DFT results

amorphous HfO2 with 6.7 OH per nm², reaction O-H* + GaCl3 → O-GaCl2* + HCl, 1.19 nm² cell, gas at 10 Pa; transition-state theory on optB88-vdW//r2SCAN+rVV10 (remark: r2SCAN+rVV10 missed its lab check on sticking probabilities; a lower path may exist; an upper limit; includes a surface proton's move; one patch of a glass that a learned potential made; the products lie above the transition state; the saddle covers only an earlier part of the step; with estimated vibrations); Arrhenius activation energy for reaction from the adsorbed state (250 °C) 1.12 eV; log10 of the forward rate constant from the adsorbed state (s⁻¹) at 250 °C 1.5
amorphous SiO₂ with 4.1 OH/nm², reaction O-H* + HfCl4 → O-HfCl3* + HCl at a full inhibitor layer of benzoic acid (bound by PhCOOH + OH* → C7H5O2* + H2O; 3.4 per nm²), less one molecule per cell,, cell footprint 1.45 nm², gas pressure set to 10 Pa; transition-state theory on optB88-vdW//r2SCAN+rVV10 (remark: not checked against measurements; one patch of a glass that a learned potential made; the slab has a lower form; with estimated vibrations); Arrhenius activation energy for reaction from the adsorbed state (250 °C) 1.08 eV; log10 of the forward rate constant from the adsorbed state (s⁻¹) at 250 °C 2.7; log10 of the reverse rate constant in s⁻¹ at 250 °C 12.2; log10 of the reactive sticking probability at 250 °C -0.6
clean (111) surface of copper, reaction Ta(NtBu)(NMe2)3 → C10H26N4Ta* + H* (by C-H scission; Ta(NtBu)(NMe2)3 = (tert-butylimido)tris(dimethylamido)tantalum), cell footprint 1.48 nm², gas pressure set to 10 Pa; transition-state theory on rev-vdW-DF2//r2SCAN+rVV10 (remark: this method missed its lab check on sticking probabilities); Arrhenius activation energy for reaction from the adsorbed state (250 °C) 0.82 eV; log10 of the forward rate constant from the adsorbed state (s⁻¹) at 250 °C 6.2; log10 of the reverse rate constant in s⁻¹ at 250 °C 9.1; log10 of the reactive sticking probability at 250 °C -3.8
bare W(110), reaction [C6H5N]H* + Al(iBu)3 → [C6H5N]Al(iBu)2* + isobutane (Al(iBu)3 = triisobutylaluminium) at a full inhibitor layer of aniline (bound by aniline → C6H6N* + ½ H2; 2.7 per nm²), 1.48 nm² cell, gas at 10 Pa; transition-state theory on r2SCAN+rVV10 (remark: not checked against measurements; with estimated vibrations); Arrhenius activation energy for reaction from the adsorbed state (250 °C) 1.13 eV; log10 of the attempt frequency for reaction from the adsorbed state in s⁻¹ at 250 °C 13.1; log10 of the forward rate constant from the adsorbed state (s⁻¹) at 250 °C 2.2; log10 of the reverse rate constant in s⁻¹ at 250 °C -2.4; activation energy from the local Arrhenius slope for gaseous product desorption at 250 °C 0.66 eV; log10 of the attempt frequency for desorption of the volatile product in s⁻¹ at 250 °C 16.3
clean (0001) surface of ruthenium, reaction Hf(NMe2)4 → C8H23HfN4* + H* (by C-H scission; Hf(NMe2)4 = tetrakis(dimethylamido)hafnium) at a full inhibitor layer of (diethylamino)trimethylsilane (bound by SiMe3(NEt2) → SiC7H18N* + ½ H2; 1.9 per nm²), less one molecule per cell,, cell footprint 1.57 nm², gas pressure set to 10 Pa; transition-state theory on optB88-vdW//r2SCAN+rVV10 (remark: not checked against measurements; an unconfirmed saddle; with estimated vibrations); Arrhenius activation energy for reaction from the adsorbed state (250 °C) 0.44 eV; log10 of the forward rate constant from the adsorbed state (s⁻¹) at 250 °C 8.8; log10 of the reverse rate constant in s⁻¹ at 250 °C 5.2; log10 of the reactive sticking probability at 250 °C 0.0
Mo native oxide, modeled as a-MoO₃ with 4.1 OH/nm², reaction O-H* + MoO2Cl2 → O-MoO2Cl* + HCl at a full inhibitor layer of acetic acid (bound by AcOH + OH* → C2H3O2* + H2O; 4.1 per nm²), less one molecule per cell,, cell footprint 1.46 nm², gas pressure set to 10 Pa; transition-state theory on rev-vdW-DF2//r2SCAN+rVV10 (remark: not checked against measurements; a structure isn't fully relaxed; from a constrained structure, not a true saddle; one patch of a glass that a learned potential made; the reference layer relaxed to a lower form; with estimated vibrations); Arrhenius activation energy for reaction from the adsorbed state (400 °C) 0.38 eV; log10 of the forward rate constant from the adsorbed state (s⁻¹) at 400 °C 10.4; log10 of the reactive sticking probability at 400 °C -4.2
TiN(100) (clean surface), reaction Mo(CO)6 → Mo(CO)5* + CO* at a full inhibitor layer of iodoethane (bound by EtI → C2H5* + I*; 1.7 per nm²), cell footprint 1.78 nm², gas pressure set to 10 Pa; transition-state theory on r2SCAN+rVV10 (remark: not checked against measurements; its electronic state is in doubt; the inhibitors move aside, over an unknown barrier; with estimated vibrations); Arrhenius activation energy for reaction from the adsorbed state (250 °C) 0.99 eV; log10 of the attempt frequency for reaction from the adsorbed state in s⁻¹ at 250 °C 13.1; log10 of the forward rate constant from the adsorbed state (s⁻¹) at 250 °C 3.5; log10 of the reverse rate constant in s⁻¹ at 250 °C 6.2; lg(r_f / s⁻¹) per site, reverse reaction excluded, T = 250 °C 2.2